With r²SCAN, we obtain for rhombohedral Pt4GeS4Se [R3m] a density of electronic states g(E) within roughly 0.2 eV on either side of the Fermi level of 0.481 states/eV per atom. With r²SCAN, we obtain for Ga6P2AsSb3 [P3m1] (-1% biaxial strain in the (0001) plane) a cell volume per atom of 24.5 Å3/atom.